Within HSE06 hybrid DFT, the divacancy in c-elemental silicon (charge +1, spin 1/2, about C2h symmetry, nucleus: Si with 4 Si at 2.35 to 2.37 Å, 3.8 Å from the atom with the most spin, mean of 2 alike) (remark: the ground state is unsure; not the lowest state that a search found; the isotropic part lacks core polarization) is found to have an isotropic hyperfine interaction with the ²⁹Si nucleus of -20.1 MHz and a ²⁹Si anisotropic hyperfine parameter b (with A∥ = a + 2b) of -2.58 MHz.